Simulation summary

Crystal	Space group	Case	Method	Density of states within about 0.4 eV of the Fermi energy [states/eV per atom]
trigonal Hf₃TiSe₅Te₃	#156	+2.4% uniaxial strain along [1-100]	r2SCAN+rVV10	0.268